Simulation summary

Ca$_3$Pd$_2$As$_4$(110) surface (No. 12) (8.1 Å thick) was studied in DFT-LDA (remark: doubtful: it includes the strain energy of another functional's geometry), where its E$_{surf}$ equals 0.9 J/m^2.
BaIrGe(100) surface (No. 129) (4.2 Å thick) was studied in r2SCAN+SOC (remark: doubtful: it includes the strain energy of another functional's geometry), where its E$_{surf}$ equals 0.8 J/m^2.
Co$_3$Ag$_2$Cu$_2$(100) surface (No. 107) (4.0 Å thick) was studied in BLYP (remark: doubtful: it includes the strain energy of another functional's geometry), where its E$_{surf}$ equals 1.2 J/m^2.
The (11-20) surface of CaYRh4Sn2 (P-6m2) (8.9 Å film) was studied in HSE06 hybrid DFT (remark: doubtful: it includes the strain energy of another functional's geometry), where its E$_{surf}$ equals 1.3 J/m^2.
The (100) surface of SrMgHfPt2 (I-4m2) (6.5 Å film) was studied in PET-OMAD-S (machine-learned potential), where its E$_{surf}$ equals 1.2 J/m^2.
Within r2SCAN meta-GGA, the (110) surface of La2RhPdGe4 (Amm2) (4.6 Å film) is found to have an E$_{surf}$ of 1.2 J/m^2.
Within DFT (PBEsol), Cu3Au-type CrPt$_3$(311) surface (4.7 Å thick) is found to have an E$_{surf}$ of 2.4 J/m^2.
Within HSE06 hybrid DFT, La$_6$GeTe$_5$(010) surface (No. 12) (13.5 Å thick) (remark: doubtful: it includes the strain energy of another functional's geometry) is found to have an E$_{surf}$ of 0.6 J/m^2.